Computed values

When AuZn3 in Pmm2 is calculated with AM05, the lowest optical phonon frequency at Γ (imaginary shown as negative) is 95.64 cm-1.
When orthorhombic Ge2Ta in Pnma, no. 62 is calculated with hybrid DFT (HSE06), the DOS within ~0.4 eV of E_F is 0.365 states/eV per atom.
When Si2H7NS in Cc (+1.5% biaxial strain in the (001) plane, other dimensions held) is calculated with rVV10 (remark: doubtful), the m_h* (harmonic average over directions) is 1.984 m_e.
When tetragonal CaH6IrNa in P4/nmm, no. 129 ((001) biaxial strain, ε_∥ = +1.6%, ε_⊥ = 0) is calculated with DFT (r2SCAN), the conduction-band effective mass is 0.54 m_e.